Computed values

At the r²SCAN level, one impact of a neutral 25 eV Ne atom on monoclinic-phase HfO2(-111) without adsorbates (incidence along the surface normal, lateral distance 0.80 Å to the O atom 1.2 Å below the top and 1.59 Å to the Hf atom 1.2 Å below the top, slab temperature 0 K, at peak projectile force) (remark: not checked against measurements; one trajectory, not a mean) shows a potential energy V (zero for the slab at rest with the projectile far away) of 10.71 eV.
At the PBEsol on r2SCAN geometries level, one impact of a neutral 25 eV He atom on clean W(100) surface (normal incidence, impact parameter 1.63 Å to a topmost W and 1.06 Å to a second W 1.5 Å below the top, T = 0 K, at maximum force on the projectile) (remark: not checked against measurements; one trajectory, not a mean) shows a potential energy V (zero for the slab at rest with the projectile far away) of 21.77 eV.
At the RPBE on r2SCAN geometries level, one impact of a neutral 75 eV Ar atom on (100)-oriented Si slab with a 2×1 reconstruction and every dimer atom singly terminated by F (incident along the surface normal, on a trajectory passing 1.31 Å from the Si atom 2.5 Å below the top and 0.63 Å from the Si atom 3.9 Å below the top, substrate at 0 K, at the moment of maximum force on the projectile) (remark: not checked against measurements; one trajectory, not a mean) shows a potential energy V (zero for the slab at rest with the projectile far away) of 33.50 eV.